Crystal & Symmetry & System & Functional & Remark & Result & experiment \\
\hline
AuGeSiP$_3$ & Cc & - & HSE06 & - & calculated band gap E$_g$ 0.5 eV & - \\
SrHg4Cd & P-6 & - & r2SCAN & - & enthalpy of formation -0.3 eV atom⁻¹ & - \\
V$_2$MnK$_2$O$_7$ & P4$_2$/mnm & - & r²SCAN+rVV10 & - & largest local moment 3.88 μB; saturation magnetization 0.00 T; energy of the lowest non-ferromagnetic order relative to the ferromagnetic state -3 meV per magnetic atom & - \\
barium hexafluoronickelate(IV) & R$\bar{3}$m & (10$\bar{1}$0) face, nonmagnetic calculation & r2SCAN & - & E$_{surf}$ 0.3 J/m² & - \\
post-perovskite PtCaO$_3$ & - & - & r2SCAN & - & r2SCAN full-QHA average linear CTE at 300 K 7.6 ppm/°C; fraction of the positive contribution to thermal expansion canceled by modes with negative Grüneisen parameters at 300 K (r2SCAN) 0.00 %; phonon thermal conductivity divided by linear expansion coefficient at 300 K from r2SCAN 3.58 MW/m & - \\
HfTe$_2$O$_6$ & P2$_1$/c & - & r²SCAN+rVV10 & - & incompressibility 27 GPa & - \\
Al$_3$InAs$_4$ & R3m & - & HSE06 & - & calculated minimum direct band gap 1.83 eV; bandgap calculated with spin–orbit coupling (SOC) 1.53 eV & - \\
LiCuMn5Te8 & P3m1 & - & r2SCAN & the magnetic order is undecided & magnetic moment 1.4 μ_B/atom & - \\
zirconium titanate & C2 & - & r2SCAN & - & density 4.34 g/cc; ΔE vs. competing phases 53 meV/atom; atomisation energy per atom 7.10 eV atom⁻¹ & ZrTiO4 (orthorhombic, Pbcn): density 5.15 g/cm³ (theoretical density from unit cell) \\
Ca9Pd & Cmcm & - & r2SCAN & - & G-modulus 9 GPa; E 24 GPa & - \\
CuCmO2 & R-3m & temperature: 300, grain: 50 & r²SCAN+U & without scattering by spins & phonon thermal conductivity κ$_{ph}$ in the direction where it is highest, from the Boltzmann equation with r2SCAN+U at 300 K 4.61 W m⁻¹ K⁻¹; average lattice thermal conductivity of the isotopically pure crystal at 300 K (BTE, r2SCAN+U) 4.55 W m⁻¹ K⁻¹; κ$_L$ along a at 300 K (BTE, r2SCAN+U) 4.50 W m⁻¹ K⁻¹; lattice contribution to the thermal conductivity along b at 300 K (Peierls–Boltzmann equation, r2SCAN with a Hubbard U correction) 4.50 W m⁻¹ K⁻¹; c-axis lattice thermal conductivity at 300 K from the Boltzmann transport equation with r2SCAN+U 4.61 W m⁻¹ K⁻¹ & - \\
RbGe$_3$As$_3$ & Pnma & - & r2SCAN & - & enthalpy of formation -0.2 eV atom⁻¹ & - \\
RbTe2 & I4/mmm & - & r2SCAN & - & polarised reflectance contrast ΔR at 633 nm 84 points & - \\
TiAlYO$_5$ & C2/c & - & r2SCAN & - & enthalpy of formation -3.5 eV atom⁻¹ & - \\
Pt$_5$P$_5$HS$_5$Cl$_2$ & Pc & - & r2SCAN & - & atomic volume 21 Å³ per atom & - \\
Sr4La5C18 & C2/m & (010) surface & r2SCAN & - & E$_{surf}$ 0.5 J/m² & - \\